PBEsol run on tetragonal Ti8Ir (I4/mmm, #139), at 4 gigapascals finished: average volume per atom = 15.4 Å³/atom
r2SCAN+SOC run on orthorhombic LaLu5IrTe2 (Amm2, #38) finished: average volume per atom = 26.1 Å³/atom
GFN1-xTB (tight binding) run on Pb5Hg2Se2Te5 (R3m) finished: average volume per atom = 28.1 Å³/atom
r2SCAN run on hexagonal Ba6CdBiSb (P-6, #174) finished: average volume per atom = 44.6 Å³/atom